Task: estimate the DFT-r2SCAN result for Hf2SnC MAX phase (space group P63/mmc).
Answer: ρ 11.69 g/cm^3, formation energy ΔE<sub>cp</sub> relative to the most competing phases -24 meV atom⁻¹, E<sub>coh</sub> 6.73 eV atom⁻¹ and electronic density of states at the Fermi level N(E<sub>F</sub>) 0.37 per eV per atom
In experiments on Hf2SnC (P63/mmc), the density is 11.8 g/cm³ (theoretical density from lattice parameters).

Task: estimate the r2SCAN+rVV10 result for InGa2AlO6 (space group C2/m).
Answer: ρ 5.74 g/cm^3, formation energy ΔE<sub>cp</sub> relative to the most competing phases 46 meV atom⁻¹ and E<sub>coh</sub> 5.30 eV atom⁻¹

Q: What does r2SCAN+rVV10 give for anti-Th3P4-type Nd<sub>4</sub>Sb<sub>3</sub>?
A: The ρ is 7.39 g/cm^3, the formation energy ΔE<sub>cp</sub> relative to the most competing phases is 9 meV atom⁻¹ and the electronic density of states at the Fermi level N(E<sub>F</sub>) is 0.99 per eV per atom.

Q: What does DFT-r2SCAN give for Na<sub>3</sub>Ge<sub>3</sub>Mo<sub>2</sub>O<sub>12</sub> (space group Ia-3d)?
A: The ρ is 4.68 g/cm^3, the formation energy ΔE<sub>cp</sub> relative to the most competing phases is 56 meV atom⁻¹, the E<sub>coh</sub> is 4.97 eV atom⁻¹ and the electronic density of states at the Fermi level N(E<sub>F</sub>) is 0.24 per eV per atom.

Task: estimate the DFT-r2SCAN result for NaGaO2 (space group Pna21).
Answer: ρ 3.95 g/cm^3 and E<sub>coh</sub> 4.46 eV atom⁻¹
As measured, NaGaO2 (Pna21) has a density of 3.91 g/cm³ (β-NaFeO2 type).

Task: estimate the DFT-r2SCAN result for Mn<sub>5</sub>Ge<sub>2</sub>Si (space group Cmcm).
Answer: ρ 6.90 g/cm^3, formation energy ΔE<sub>cp</sub> relative to the most competing phases 4 meV atom⁻¹, E<sub>coh</sub> 3.82 eV atom⁻¹ and electronic density of states at the Fermi level N(E<sub>F</sub>) 0.38 per eV per atom

Q: What does DFT-r2SCAN give for Ti4Cr2Ge5 (space group Ibam)?
A: The ρ is 6.57 g/cm^3, the formation energy ΔE<sub>cp</sub> relative to the most competing phases is -9 meV atom⁻¹, the E<sub>coh</sub> is 4.59 eV atom⁻¹ and the electronic density of states at the Fermi level N(E<sub>F</sub>) is 0.59 per eV per atom.

Task: estimate the r2SCAN+rVV10 result for the palladium tin selenide Pd<sub>5</sub>SnSe<sub>2</sub> (space group I4/mmm).
Answer: ρ 9.32 g/cm^3, formation energy ΔE<sub>cp</sub> relative to the most competing phases 31 meV atom⁻¹, E<sub>coh</sub> 4.31 eV atom⁻¹ and electronic density of states at the Fermi level N(E<sub>F</sub>) 0.35 per eV per atom

Q: What does DFT-PBEsol give for ScTi2Sn (space group Cmcm)?
A: The ρ is 5.42 g/cm^3, the formation energy ΔE<sub>cp</sub> relative to the most competing phases is 3 meV atom⁻¹ and the electronic density of states at the Fermi level N(E<sub>F</sub>) is 0.78 per eV per atom.

Task: estimate the vdW-DF3-opt2 result for Bi<sub>2</sub>TeS<sub>2</sub> (space group R3m).
Answer: ρ 7.10 g/cm^3 and formation energy ΔE<sub>cp</sub> relative to the most competing phases 13 meV atom⁻¹

Task: estimate the r2SCAN+U result for the manganese vanadium oxide MnV<sub>2</sub>O<sub>4</sub> (space group I4<sub>1</sub>/a).
Answer: ρ 4.72 g/cm^3 and formation energy ΔE<sub>cp</sub> relative to the most competing phases -60 meV atom⁻¹
In the lab, MnV2O4 (cubic spinel, Fd-3m) shows a density of 4.76 g/cm³ (pycnometry).

Q: What does r2SCAN+rVV10 give for YGeTe<sub>3</sub> (space group P2<sub>1</sub>/m)?
A: The ρ is 5.64 g/cm^3, the formation energy ΔE<sub>cp</sub> relative to the most competing phases is 124 meV atom⁻¹, the E<sub>coh</sub> is 3.94 eV atom⁻¹ and the electronic density of states at the Fermi level N(E<sub>F</sub>) is 0.42 per eV per atom.

Task: estimate the r2SCAN+rVV10 result for CuLaTeSe (space group P2<sub>1</sub>/c).
Answer: ρ 6.86 g/cm^3, formation energy ΔE<sub>cp</sub> relative to the most competing phases -10 meV atom⁻¹ and E<sub>coh</sub> 4.79 eV atom⁻¹

Q: What does DFT-r2SCAN give for Ca9Pb3O2 (space group P-3m1)?
A: The ρ is 4.75 g/cm^3, the formation energy ΔE<sub>cp</sub> relative to the most competing phases is 19 meV atom⁻¹ and the E<sub>coh</sub> is 3.74 eV atom⁻¹.

Q: What does DFT-r2SCAN give for the sodium niobium sulfide NaNbS<sub>6</sub> (space group Cc)?
A: The ρ is 2.96 g/cm^3, the formation energy ΔE<sub>cp</sub> relative to the most competing phases is -12 meV atom⁻¹ and the E<sub>coh</sub> is 3.91 eV atom⁻¹.

Task: estimate the r2SCAN+rVV10 result for intermetallic Ni<sub>6</sub>CuAl (space group P4/mmm).
Answer: ρ 8.56 g/cm^3, formation energy ΔE<sub>cp</sub> relative to the most competing phases 38 meV atom⁻¹, E<sub>coh</sub> 4.84 eV atom⁻¹ and electronic density of states at the Fermi level N(E<sub>F</sub>) 0.67 per eV per atom

Task: estimate the DFT-r2SCAN result for the potassium cadmium oxide K<sub>2</sub>Cd<sub>2</sub>O<sub>3</sub> (space group P2<sub>1</sub>/c).
Answer: ρ 4.58 g/cm^3, formation energy ΔE<sub>cp</sub> relative to the most competing phases 0 meV atom⁻¹ and E<sub>coh</sub> 3.05 eV atom⁻¹

Task: estimate the DFT-r2SCAN result for the barium yttrium gold fluoride Ba<sub>4</sub>YAu<sub>7</sub>F<sub>32</sub> (space group P1) (NSP calculation).
Answer: ρ 5.95 g/cm^3 and E<sub>coh</sub> 3.82 eV atom⁻¹

Q: What does r2SCAN+rVV10 give for intermetallic ScZr<sub>2</sub>In (space group P4/mmm)?
A: The ρ is 6.40 g/cm^3, the formation energy ΔE<sub>cp</sub> relative to the most competing phases is 40 meV atom⁻¹, the E<sub>coh</sub> is 5.00 eV atom⁻¹ and the electronic density of states at the Fermi level N(E<sub>F</sub>) is 0.89 per eV per atom.

Task: estimate the DFT-r2SCAN result for Cu2HgSiTe2Se2 (space group C2).
Answer: ρ 6.34 g/cm^3, formation energy ΔE<sub>cp</sub> relative to the most competing phases 35 meV atom⁻¹ and E<sub>coh</sub> 3.05 eV atom⁻¹

Q: What does r2SCAN+rVV10 give for talc (Mg<sub>3</sub>Si<sub>4</sub>O<sub>12</sub>H<sub>2</sub>) (space group P-1)?
A: The ρ is 2.84 g/cm^3, the formation energy ΔE<sub>cp</sub> relative to the most competing phases is -16 meV atom⁻¹ and the E<sub>coh</sub> is 5.87 eV atom⁻¹.
In experiments on it, the density is 2.77 g/cm³ (talc, specific gravity of pigment).

Task: estimate the DFT-r2SCAN result for the lithium ruthenium oxide Li<sub>3</sub>RuO<sub>4</sub> (space group P2/c).
Answer: ρ 4.35 g/cm^3, formation energy ΔE<sub>cp</sub> relative to the most competing phases -23 meV atom⁻¹ and E<sub>coh</sub> 4.61 eV atom⁻¹

Q: What does DFT-r2SCAN give for intermetallic La<sub>2</sub>Zn<sub>5</sub>In (space group Cmcm)?
A: The ρ is 6.88 g/cm^3, the formation energy ΔE<sub>cp</sub> relative to the most competing phases is 22 meV atom⁻¹, the E<sub>coh</sub> is 2.64 eV atom⁻¹ and the electronic density of states at the Fermi level N(E<sub>F</sub>) is 0.50 per eV per atom.

Q: What does r2SCAN+rVV10 give for BiRuTe (space group P21/c)?
A: The ρ is 10.39 g/cm^3, the formation energy ΔE<sub>cp</sub> relative to the most competing phases is -29 meV atom⁻¹ and the E<sub>coh</sub> is 4.15 eV atom⁻¹.

Q: What does r2SCAN+rVV10 give for MgHg3Se4 (space group P-43m)?
A: The ρ is 6.93 g/cm^3, the formation energy ΔE<sub>cp</sub> relative to the most competing phases is 35 meV atom⁻¹ and the E<sub>coh</sub> is 2.36 eV atom⁻¹.

Q: What does DFT-r2SCAN give for the zirconium cobalt germanide ZrCoGe (space group Pnma)?
A: The ρ is 7.90 g/cm^3, the formation energy ΔE<sub>cp</sub> relative to the most competing phases is -54 meV atom⁻¹, the E<sub>coh</sub> is 5.44 eV atom⁻¹ and the electronic density of states at the Fermi level N(E<sub>F</sub>) is 0.64 per eV per atom.

Q: What does r2SCAN+rVV10 give for Tl2Te3 (space group Cc)?
A: The ρ is 7.51 g/cm^3, the formation energy ΔE<sub>cp</sub> relative to the most competing phases is 41 meV atom⁻¹ and the E<sub>coh</sub> is 2.60 eV atom⁻¹.
As measured, it has a density of 7.988 g/cm³ (monoclinic, X-ray density, X-ray diffraction).

Q: What does r2SCAN+rVV10 give for the scandium tantalum oxide ScTa<sub>2</sub>O<sub>6</sub> (space group P2<sub>1</sub>/c) (NSP calculation)?
A: The ρ is 7.89 g/cm^3, the E<sub>coh</sub> is 7.49 eV atom⁻¹ and the electronic density of states at the Fermi level N(E<sub>F</sub>) is 0.436 per eV per atom.

Q: What does DFT-r2SCAN give for intermetallic KAuHg (space group Pnma)?
A: The ρ is 8.75 g/cm^3, the formation energy ΔE<sub>cp</sub> relative to the most competing phases is -10 meV atom⁻¹, the E<sub>coh</sub> is 1.92 eV atom⁻¹ and the electronic density of states at the Fermi level N(E<sub>F</sub>) is 0.25 per eV per atom.

Q: What does r2SCAN+U give for MgNi4O8 (space group R-3m)?
A: The ρ is 4.81 g/cm^3 and the formation energy ΔE<sub>cp</sub> relative to the most competing phases is 57 meV atom⁻¹.

Task: estimate the r2SCAN+U result for GdFeO3-type VYO<sub>3</sub>.
Answer: ρ 5.53 g/cm^3 and formation energy ΔE<sub>cp</sub> relative to the most competing phases -48 meV atom⁻¹

Q: What does DFT-r2SCAN give for Sc4Zn3Al (space group R-3m)?
A: The ρ is 4.47 g/cm^3, the formation energy ΔE<sub>cp</sub> relative to the most competing phases is -1 meV atom⁻¹, the E<sub>coh</sub> is 3.44 eV atom⁻¹ and the electronic density of states at the Fermi level N(E<sub>F</sub>) is 0.70 per eV per atom.